LaScN2 (lanthanum scandium nitride) (Cmmm) was studied in r2SCAN meta-GGA, where its volume equals 15.1 Å³/atom.
Within rev-vdW-DF2, Hf2ZnN (P63/mmc) is found to have a volume of 15.5 Å³/atom.